Computed values

cobalt monoboride [No. 63] by DFT-r2SCAN => wavenumber of the lowest-lying optical phonon at the Brillouin zone centre (negative if imaginary) 193.2 cm-1
Mg₂Cd₂S₃Se [No. 65], (010)-plane biaxial strain: +1% by PBEsol+D3(BJ) => wavenumber of the lowest-lying optical phonon at the Brillouin zone centre (negative if imaginary) -58.92 cm-1